Computed values

MoO2Cl2 adsorbed on Mo(110) precovered with 8.0 Cl per nm², 1.12 nm² cell / rev-vdW-DF2 (remark: the layer rearranges into a higher form than its reference, and a lower one may exist) / Bader charge on the adsorbate (net) -2.11 e / adsorbate-induced work function change 0.59 eV / highest unscaled harmonic adsorbate frequency ω_max 564 cm^-1
Si(nPr)(OMe)3 adsorbed on bare Ru(0001), molecular adsorption, coverage 0.63 nm⁻² / r2SCAN+rVV10 / Bader charge on the adsorbate (net, positive for electron loss) -0.02 e / work function shift upon adsorption -1.21 eV